DFT results

1. Ga₂AlN₃ in No. 164, at 8 GPa: PBE volume 9 Å³ per atom
2. LiFe₂ZnAs₂ in No. 99, +2% strain along the [001] axis, no transverse cell relaxation: PBE lowest optical phonon at the zone centre (negative if imaginary) 111.3 cm⁻¹
3. KMn₄O₈ in No. 12: r2SCAN net magnetic moment 1.0 μB per atom
4. SnGeSb₄S₈ in No. 1: PBE volume 29 Å³ per atom
5. ordered Si₀.₅Sn₀.₅ in No. 44, under biaxial strain of +2.4% in the (001) plane: MACE-MPA-0 (machine-learned potential) energy relative to the unstrained cell 6.175 meV/atom, mean in-plane stress, positive in tension 1.462 GPa
6. defect chalcopyrite CdGa₂S₄ in No. 82: HSE06@PBE calculated band gap 3.0 eV [measured: band gap 3.44 eV (defect chalcopyrite, 298 K)]
7. HfZrTiN3 in Imm2, +0.75% uniaxial strain along [100]: PBEsol longest distance from N to its first shell of neighbours 2.284 Å, mean transverse strain -0.194 %
8. orthorhombic perovskite BaTiO₃, under biaxial strain of +1% in the (010) plane: PBEsol longest distance from O to its first shell of neighbours 2.009 Å, strain normal to the (010) plane -0.412 %
9. Zr₃TaAl₂C₂ in No. 156, +1.5% uniaxial deformation along [0001]: r2SCAN lattice constant a 3.239 Å, lattice constant c 14.62 Å, density 6.659 g/cm³, mean distance to the nearest neighbour 2.440 Å, shortest distance from C to its first shell of neighbours 2.205 Å, longest distance from C to its first shell of neighbours 2.305 Å
10. Hf₂N₂S in No. 194: PBEsol density 9.944 g/cm³, mean distance to the nearest neighbour 2.238 Å, lattice constant a 3.564 Å, lattice constant c 12.66 Å, mean distance from the Hf site to its 4 nearest neighbours 2.119 Å
11. SnZn₃Se₄ in No. 123, in the SnZn₃S₄ lattice: PBE calculated band gap 0.0 eV
12. AlBN₂ in No. 160, at 10 GPa: rev-vdW-DF2 volume 8 Å³ per atom